- FeLa3O6 (R3): DFT-PBEsol bulk modulus 111 GPa
- Ga3AlZn6O12 (Pm): SevenNet-l3i5 (machine-learned potential) bulk modulus 159 GPa